Computed values

Formula  Space group  Case  Method  Remark  top zone-centre optical mode [1/cm]
ZnHg2CdTe4  P-4m2  -1% biaxial strain in the (110) plane  GAM  without LO-TO splitting  149